First-principles data

| Compound | Symmetry | Theory | Result |
|---|---|---|---|
| PrRh2Si2 | I4/mmm | DFT (r2SCAN) | Wulff shape elongation 1; flatness of the equilibrium crystal shape 1.26; relative area of the most exposed facet family in the Wulff construction 35.4 %; weighted surface energy of the Wulff shape 1.64 J/m^2; nanoparticle formation energy (size 5 nm) -0.915 eV/atom; equilibrium morphology sphericity 0.95 |
| Ba3AlO | Pm-3m | DFT (r2SCAN) | Wulff shape elongation 1; flatness of the equilibrium crystal shape 1; relative area of the most exposed facet family in the Wulff construction 54 %; weighted surface energy of the Wulff shape 0.464 J/m^2; nanoparticle formation energy (size 5 nm) -1.085 eV/atom; equilibrium morphology sphericity 0.96 |
| Cr3Al2B2 | Cmmm | DFT (r2SCAN) | Wulff shape elongation 1.06; flatness of the equilibrium crystal shape 1.03; relative area of the most exposed facet family in the Wulff construction 31 %; weighted surface energy of the Wulff shape 2.21 J/m^2; nanoparticle formation energy (size 5 nm) -0.144 eV/atom |
| Cu2HgGeTeSe3 | Cm | r2SCAN+rVV10 | Wulff shape elongation 1.03; flatness of the equilibrium crystal shape 1.1; relative area of the most exposed facet family in the Wulff construction 19 %; weighted surface energy of the Wulff shape 0.503 J/m^2; nanoparticle formation energy (size 5 nm) -0.141 eV/atom; equilibrium morphology sphericity 0.96 |
| ZrTa2N | P4/nmm | DFT (r2SCAN) | Wulff shape elongation 1; flatness of the equilibrium crystal shape 1.128; relative area of the most exposed facet family in the Wulff construction 31 %; weighted surface energy of the Wulff shape 2.28 J/m^2; nanoparticle formation energy (size 5 nm) -0.656 eV/atom; equilibrium morphology sphericity 0.91 |
| Y6GaTe3Se2 | C2/m | r2SCAN+rVV10 | Wulff shape elongation 1.04; flatness of the equilibrium crystal shape 1.01; relative area of the most exposed facet family in the Wulff construction 62 %; weighted surface energy of the Wulff shape 0.757 J/m^2; nanoparticle formation energy (size 5 nm) -1.475 eV/atom; equilibrium morphology sphericity 0.83 |
| BaThTe4 | C2/m | r2SCAN+rVV10 | Wulff shape elongation 1.42; flatness of the equilibrium crystal shape 1.087; relative area of the most exposed facet family in the Wulff construction 25 %; weighted surface energy of the Wulff shape 0.49 J/m^2; nanoparticle formation energy (size 5 nm) -1.336 eV/atom; equilibrium morphology sphericity 0.91 |
| chalcopyrite CuInSe2 | I-42d | r2SCAN+rVV10 | Wulff shape elongation 1.18; flatness of the equilibrium crystal shape 1; relative area of the most exposed facet family in the Wulff construction 42 %; weighted surface energy of the Wulff shape 0.57 J/m^2; nanoparticle formation energy (size 5 nm) -0.425 eV/atom; equilibrium morphology sphericity 0.93 |